{"formula": "TiGeTe4", "sg": "Cmc2_1", "case": "P substituting for Te (site 4 of 4), 1 of 24 replaced", "xc": "rVV10", "substitution energy [eV]": 0.43}
{"formula": "Ba7In3O2", "sg": "P2/m", "case": "La substituting for Ba (site 3 of 4), 1 of 14 replaced", "xc": "PET-MAD-S 1.6 (machine-learned potential)", "substitution energy [eV]": -0.15}